W(110), with half a layer of O in threefold hollows (2×1), tetrakis(dimethylamido)hafnium adsorbed on a full inhibitor layer of (dimethylamino)trimethylsilane (bound by SiMe3(NMe2) → SiC3H9* + C2H6N*; 1.2 per nm²), less one molecule per cell,, 1.70 nm² cell
functional: r²SCAN+rVV10
remark: not checked against measurements
adsorption energy of the intact molecule, negative when bound: -2.96 eV

bare (100) face of copper, Mo(CO)6 adsorbed, 1.01 nm² cell
functional: r²SCAN+rVV10
adsorption energy of the intact molecule, negative when bound: -0.49 eV